{"formula": "SrZnIn3", "sg": "Fmm2", "xc": "r²SCAN", "density of states within about 0.4 eV of the Fermi level [states/eV per atom]": 0.280}
{"formula": "ZrPd5As", "sg": "#123", "case": "neutral As on the Pd site (11-fold site), supercell size: 28 atoms", "xc": "TM", "density of states within about 0.4 eV of the Fermi level [states/eV per atom]": 0.457}
{"formula": "CaCo2Si2N", "sg": "#139", "case": "O replacing N, on 1 of 5 sublattice sites", "xc": "optPBE-vdW", "density of states within about 0.4 eV of the Fermi level [states/eV per atom]": 0.469}
{"formula": "Au3Ag7Al", "sg": "#143", "xc": "AM05", "density of states within about 0.4 eV of the Fermi level [states/eV per atom]": 0.281}